Calculated properties

According to HISS, an O vacancy near the interface of SiO2 on 4H-SiC, polar (0001)/(000-1) faces (0.7 Å into the amorphous SiO2 from interface 2, the C face, (000-1), of 4H-SiC against SiO2) (remark: one site in one model; a metastable level in HSE06; the defect moves or rebonds away from this site; the same calculation in HSE06 missed its lab check) has a transition level above valence band of 4H-SiC (-1/-2) of 3.58 eV.
At the r2SCAN meta-GGA level, a near-interfacial C_i defect in the Al2O3-on-4H-SiC(0001) structure (3.1 Å into the amorphous Al2O3 from interface 1, the Si face, (0001), of 4H-SiC against Al2O3, bonded to 1 Al + 2 O at charge +2, bonded to 4 Al at charge -4) (remark: one site in one model; a metastable level in HSE06; includes a wider rearrangement of the stack; its depth differs with its charge; the same calculation in HSE06 missed its lab check) shows a transition level above valence band of 4H-SiC (-1/-2) of 1.61 eV.